First-principles data

DFT (r2SCAN) gives the (010) surface plane of Co$_2$KTe$_2$ in Cmmm, no. 65 a surface formation energy of 0.28 J/m2.

r2SCAN+rVV10 gives the (201) surface plane of YScO$_4$ in Cm, no. 8 a surface formation energy of 1.23 J/m2.

DFT (r2SCAN) gives the (011) surface plane of RuSiSe in Pmn2$_1$, no. 31 (remark: may be polar) a surface formation energy of 1.28 J/m2.

DFT (r2SCAN) gives the Ca2 O6 Sc1 Ta1(101) surface in P$\bar{1}$, no. 2 a surface formation energy of 1.37 J/m2.

r2SCAN+rVV10 predicts that the B2 Se4 Zn1(102) surface in I$\bar{4}$2m, no. 121 has a surface formation energy of 0.37 J/m2.

DFT (r2SCAN) predicts that the (11-20) surface plane of SnO (tin monoxide) in R-3, no. 148 has a surface formation energy of 0.33 J/m2.

r2SCAN+rVV10 gives the (100) surface plane of TaFeTe$_3$ in P2$_1$/m, no. 11 a surface formation energy of 0.18 J/m2.

DFT (LDA) gives the (10-12) surface plane of CuPdBa in P-6m2, no. 187 a surface formation energy of 0.91 J/m2.

r2SCAN+rVV10 predicts that the (102) surface plane of HfTe$_3$ (hafnium tritelluride) in P2$_1$/m, no. 11 (remark: perhaps lowered by a distortion) has a surface formation energy of 0.30 J/m2.

DFT (r2SCAN) gives the (100) surface plane of Nd$_3$CaTe$_4$ in Pm-3m, no. 221 a surface formation energy of 0.43 J/m2.

DFT (r2SCAN) predicts that the (110) surface of MgGaAlO4 in P4122 (remark: may be polar) has a surface formation energy of 2.29 J/m2.

DFT (r2SCAN) gives the (01-15) surface plane of Ta$_2$ScCaO$_3$N$_3$ in R3, no. 146 a surface formation energy of 1.51 J/m2.

DFT (r2SCAN) predicts that the (001) surface plane of beta-dimolybdenum nitride has a surface formation energy of 1.96 J/m2.

DFT (PBEsol) gives the (114) surface plane of Al$_{11}$Ga$_2$CoSc in P4mm, no. 99 (NM calculation) a surface formation energy of 1.18 J/m2.

r2SCAN+rVV10 predicts that the (100) surface plane of BeCd$_3$Se$_4$ in P-43m, no. 215 has a surface formation energy of 0.65 J/m2.

r2SCAN+rVV10 predicts that the (010) surface of CSe2 in Cmce has a surface formation energy of 0.14 J/m2.

DFT (r2SCAN) gives the (101) surface of BaBiSe3 in P212121 a surface formation energy of 0.40 J/m2.

r2SCAN+rVV10 gives the (113) surface of SnTe3 in P4/mmm a surface formation energy of 0.36 J/m2.

DFT (r2SCAN) gives the (310) surface of WOF4 in I4 a surface formation energy of 0.06 J/m2.

DFT (r2SCAN) predicts that the (103) surface of RuRhIrZnGa2Ge2 in Pnn2 has a surface formation energy of 1.44 J/m2.

r2SCAN+rVV10 gives the (010) surface of Fe2Se3S in Pc (no spin) a surface formation energy of 1.65 J/m2.

DFT (r2SCAN) gives the (001) surface plane of Na$_5$Sb in Pmmn, no. 59 a surface formation energy of 0.22 J/m2.

DFT (r2SCAN) predicts that the (100) surface of BaIr2Be2 in Fddd has a surface formation energy of 1.40 J/m2.

r2SCAN+rVV10 predicts that the (0001) surface plane of CrN$_2$H$_2$ in P6$_3$/mmc, no. 194 (NM calculation) has a surface formation energy of 0.21 J/m2.